Computed values

[GGA-PBEsol] SnPb3Se4(100) surface (I4/mmm, No. 139), 9.1 Å thick: electron affinity = 3.83 eV
[HISS] PtK2Sb2(010) surface (Cmcm, No. 63), 14.5 Å thick: electron affinity = 1.78 eV
[r2SCAN+rVV10] Au2MgF8 (C2/m, No. 12), two-dimensional structure, 1L: electron affinity = 5.98 eV
[HSE12] BaZnO2 (Pna21), (010) surface, 3.7 Å film: electron affinity = 0.93 eV
[r²SCAN] TiTl2LiCl6(10-10) surface (P-3m1, No. 164), 11.9 Å thick: electron affinity = 3.98 eV
[rMGGAC] Pd2GeO6, sheet: electron affinity = 6.30 eV
[rMS-RPBEl] Al3GaBAs5(100) surface (Imm2, No. 44), 7.7 Å thick: electron affinity = 4.26 eV
[r²SCAN] Ba2CN2I2(010) surface (C2/m, No. 12), 4.7 Å thick: electron affinity = 1.63 eV
[HSE] Rb2Se5(010) surface (C2/m, No. 12), 12.7 Å thick: electron affinity = 3.04 eV
[HSE] SnGaBaH(11-20) surface (P3m1, No. 156), 11.3 Å thick: electron affinity = 3.18 eV
[LDA] ScSbS3 (P21/m, No. 11), two-dimensional structure, 1L: electron affinity = 5.14 eV
[r2SCAN+D3(BJ)] HgCd2S2Se(010) surface (Imm2, No. 44), 8.4 Å thick: electron affinity = 4.45 eV
[r²SCAN] UWO4F4, sheet: electron affinity = 7.91 eV
[HSE] Mo3Nb2S7Se3, neutral v_S center (site 6 of 7) in a sheet, 30 atoms/cell (remark: doubtful): electron affinity = 6.07 eV
[PBEsol+D3(BJ)] AsO2 (Pnma, No. 62), two-dimensional structure, 2 layers thick: electron affinity = 5.08 eV
[HSEsol+SOC] LaBrI2(001) surface (P21/m, No. 11), 7.5 Å thick: electron affinity = 3.39 eV
[HSE] KCsSiH6(110) surface (F-43m, No. 216), 11.4 Å thick: electron affinity = 1.70 eV
[HISS+SOC] AlGa3PSb3(11-20) surface (P3m1, No. 156), 6.3 Å thick (remark: doubtful: this k-mesh is coarse for a metal): electron affinity = 4.40 eV
[TM] Na4SnSe4 (P-421c), (001) surface, 14.5 Å film: electron affinity = 3.88 eV
[r²SCAN] CsCuS (Cmcm), (100) surface, 7.9 Å film: electron affinity = 2.04 eV
[MS-PBEl] Ba2SiO2S2(010) surface (P21/m, No. 11), 9.1 Å thick: electron affinity = 1.73 eV
[r²SCAN] MgCdZn4O6, (100) film, about 13 Å thick ({001} on the underlying tetragonal axes): electron affinity = 4.28 eV
[HSE] Ga4AlAsSb4 (Cm), (010) surface, 4.3 Å film: electron affinity = 3.61 eV
[r²SCAN] Pb6S2SeTe3(010) surface (C2/m, No. 12), 19.7 Å thick: electron affinity = 3.93 eV
[r²SCAN] HgCu2GeSSe3(010) surface (Cm, No. 8), 16.1 Å thick: electron affinity = 4.95 eV
[HSE12s] In5Ga3Te4Se4 (Cm), sheet, 1 layer (remark: doubtful): electron affinity = 4.04 eV
[GGA-PBEsol] TiHf2S4Se2, neutral Se_S center (next to 2 Hf and 1 Ti) in a sheet, 27 atoms/cell: electron affinity = 5.48 eV
[LDA] Cr2TeO6, (001) slab, ~9 Å thick: electron affinity = 6.33 eV
[r²SCAN] SnGe2(001) surface (Imma, No. 74), 6.0 Å slab, dangling bonds saturated with H: electron affinity = 3.61 eV
[optB86b-vdW] Ag3AsSe4(100) surface (Pmn21, No. 31), 15.9 Å thick: electron affinity = 4.68 eV
[GGA-PBEsol] α-IrLi2O3(010) surface (C2/m, No. 12), 12.6 Å thick: electron affinity = 5.14 eV
[GGA-PBEsol] Ba2GeO2S2(010) surface (P21/m, No. 11), 12.2 Å thick: electron affinity = 2.74 eV